Calculated properties

Cd3Se2Te in Cmc21
functional: DFT (r2SCAN)
minimum optical phonon frequency ω_min at the Γ point (imaginary modes negative): 31.82 cm^-1